First-principles data

## B2 Rh5 Sc2 Si1 [P4/mbm]
r2SCAN results
incompressibility: 226 GPa